Simulation summary

## ScRh2PtB (P4/mmm), on the lattice of ScRh2NiB
PET-OMat-S (machine-learned potential) results
remark: without LO-TO splitting
top optical phonon: 887 cm⁻¹

## hexagonal AgF3 (P6_322, no. 182)
DFT (r2SCAN) results
remark: without LO-TO splitting
top optical phonon: 514 cm⁻¹